First-principles data

cubic ruthenium aluminide (Pm-3m), Pt substituting for Al at the unstable stacking fault for [001] slip on the (110) plane
functional: DFT-r2SCAN
remark: this method probably overstates the magnetism
magnetic moment of Pt (on the site nearest the fault plane): 0.01 μB
magnetic moment of Pt (far from the fault): 0.00 μB

hexagonal tantalum disilicide (P6222), diffusion of interstitial Pt
functional: DFT-r2SCAN
magnetic moment of Pt (at the transition state): 0.0 μB
relaxation volume (at the transition state): 23.1 Å³
shortest Pt-Si distance (at the transition state): 2.21 Å
shortest Pt-Ta distance (at the transition state): 2.62 Å

TiSi2 (Fddd), Pt migration by the interstitial mechanism, axes a < b < c
functional: DFT-r2SCAN
magnetic moment of Pt (at the transition state): 0.0 μB
relaxation volume (at the transition state): 25.7 Å³
shortest Pt-Si distance (at the transition state): 2.24 Å
shortest Pt-Ti distance (at the transition state): 2.54 Å